First-principles data

GaN, doped with 10^19 cm⁻³ Be and 10^19 cm⁻³ In, grown at 700 °C with anion share 1 and 10^0 bar of hydrogen / VASP (PBEsol with hybrid band edges) (remark: hydrogen from H2 or its compound with the anion, whichever gives it the lower chemical potential) / acceptor energy level: 0.406 eV
niobium-doped WSe2 with a dopant concentration of 10^20.7 cm⁻³, grown at 1100 °C and anion share 0.5 / HSE06 with charged-cell correction / acceptor energy level: 0.139 eV
sodium-doped Cu2O with a dopant concentration of 10^18 cm⁻³, annealed at 400 °C after growth at 600 °C, an anion share of 0.2 and a hydrogen partial pressure of 10^−2 bar / our DFT code (r²SCAN) (remark: hydrogen from H2 or its compound with the anion, whichever gives it the lower chemical potential) / acceptor energy level: 0.145 eV / log10 of the number of compensating elementary charges per cm³: 13.69
lithium-doped ZnSe with a dopant concentration of 10^17.05 cm⁻³, grown at 720 °C and anion share 1 / HSE (33% exact exchange) / acceptor energy level: 0.0820 eV
zinc-doped AlSb with a dopant concentration of 10^18.7 cm⁻³, grown at 700 °C and anion share 0.9 / HSE (33% exact exchange) with PBEsol spin-orbit shift / acceptor energy level: 0.0337 eV
gallium-doped GeO2 with a dopant concentration of 10^15 cm⁻³, annealed at 1000 °C after growth at 1200 °C, an anion share of 1 and a hydrogen partial pressure of 10^0 bar / VASP (PBEsol with hybrid band edges) (remark: hydrogen from H2 or its compound with the anion, whichever gives it the lower chemical potential) / acceptor energy level: 0.178 eV
arsenic-doped ZnTe with a dopant concentration of 10^20.1 cm⁻³, grown at 1000 °C and anion share 0.2 / HSE (33% exact exchange) with PBEsol spin-orbit shift / acceptor energy level: 0.0481 eV
4H-SiC, doped with 10^18.4 cm⁻³ Al, grown at 1600 °C with anion share 1 / HSE06 with charged-cell correction / acceptor energy level: 0.213 eV
ZnTe with 10% CdTe, doped with 10^19.3 cm⁻³ Li, grown at 1000 °C with anion share 0.9 / VASP (PBEsol) / acceptor energy level: 0.0452 eV / dopant supersaturation: -0.555 eV
Ga-doped Ge (10^20 cm⁻³) grown at 900 °C / HSE (25% exact exchange in Si, 33% in Ge) / acceptor energy level: 0.00983 eV
CuI:Li,Cd ([Li] = 10^15.1 cm⁻³, [Cd] = 10^15 cm⁻³) grown at 200 °C with anion share 0.85 / HSE (33% exact exchange) with PBEsol spin-orbit and vibrational edge shifts / acceptor energy level: 0.150 eV
10^20.48 cm⁻³ Ga-doped Ge–1 at.% Si grown at a temperature of 750 °C / HSE (25% exact exchange in Si, 33% in Ge) / acceptor energy level: 0.0102 eV
SnS, doped with 10^18.35 cm⁻³ Na, grown at 380 °C with anion share 1 / HSE (33% exact exchange) / acceptor energy level: 0.00140 eV
beryllium-doped GaP with a dopant concentration of 10^17.5 cm⁻³, grown at 1000 °C with anion share 0.7 and a hydrogen partial pressure of 10^−2 bar / HSE (33% exact exchange) with charged-cell correction / acceptor energy level: 0.0392 eV
zinc-doped CuGaSe2 with a dopant concentration of 10^15 cm⁻³, grown at 950 °C with anion and copper shares of 1 and 0.9 respectively / VASP (PBEsol) / acceptor energy level: 0.0408 eV / dopant supersaturation: -1.71 eV
magnesium-doped CuScO2 with a dopant concentration of 10^20.2 cm⁻³, grown at 1100 °C with anion and copper shares of 1 and 0.5 respectively / VASP (PBEsol) / acceptor energy level: 0.256 eV
Ge:Ga,Sb grown at 900 °C with [Ga] = 10^20.5 cm⁻³ and [Sb] = 10^20.15 cm⁻³ / VASP (PBEsol) / acceptor energy level: 0.00790 eV / log10 of the solubility limit in cm⁻³: 21.02
ZnO, doped with 10^15 cm⁻³ Ag, grown at 500 °C with anion share 1 and 10^−1 bar of hydrogen, annealed at 500 °C / HSE (33% exact exchange) with charged-cell correction (remark: hydrogen from H2 or its compound with the anion, whichever gives it the lower chemical potential) / acceptor energy level: 1.46 eV
lithium-doped ZnO with a dopant concentration of 10^18 cm⁻³, annealed at 800 °C after growth at 1300 °C, an anion share of 1 and a hydrogen partial pressure of 10^0 bar / HSE (33% exact exchange) with charged-cell correction (remark: hydrogen from H2 or its compound with the anion, whichever gives it the lower chemical potential) / acceptor energy level: 0.499 eV
zinc-doped GaSb with a dopant concentration of 10^18.83 cm⁻³, annealed at 400 °C after growth at 400 °C, an anion share of 0.6 and a hydrogen partial pressure of 10^−1 bar / HSE (33% exact exchange) with Kumagai-Oba correction / acceptor energy level: 0.0106 eV
(Cd, In)-codoped GaN (10^19 and 10^19 cm⁻³, respectively) grown at 700 °C, an anion share of 1 and a hydrogen partial pressure of 10^0 bar / VASP (PBEsol with hybrid band edges) (remark: hydrogen from H2 or its compound with the anion, whichever gives it the lower chemical potential) / acceptor energy level: 1.04 eV
magnesium-doped Ga2O3 with a dopant concentration of 10^18 cm⁻³, annealed at 950 °C after growth at 1000 °C, an anion share of 0.5 and a hydrogen partial pressure of 10^0 bar / our DFT code (r²SCAN) (remark: hydrogen from H2 or its compound with the anion, whichever gives it the lower chemical potential) / acceptor energy level: 0.385 eV
beryllium-doped GaAs with a dopant concentration of 10^18.85 cm⁻³, grown at 900 °C and anion share 0.54 / HSE (33% exact exchange) with PBEsol spin-orbit shift / acceptor energy level: 0.0205 eV
InAs incorporating 47% GaAs and 10^19.3 zinc atoms per cm³, grown at 600 °C with anion share 0.85 under a hydrogen pressure of 10^−1 bar and subsequently heat-treated at 400 °C / HSE (33% exact exchange) with PBEsol spin-orbit shift / acceptor energy level: 0.0198 eV